With DFT-r2SCAN, we obtain for YZnSbO (#129) an average electron effective mass of 0.89 m_0.
Calculations on NaLiMn2Cl6 (R3) with DFT (LDA) yield an average electron effective mass of 4.90 m_0.
With rev-vdW-DF2, we obtain for Al4InGaSe6 (#8) (remark: doubtful) an average electron effective mass of 0.42 m_0.
Calculations on Cs5AuAs2 (#166) with AM05 yield an average electron effective mass of 0.21 m_0.